We ran MACE-MPA-0 (machine-learned potential) on Cd3PbS4 (Cm, no. 8) (+3% biaxial strain in the (100) plane, other dimensions held) and found that its lowest optical phonon at the zone centre (negative if imaginary) is 27.99 cm⁻¹.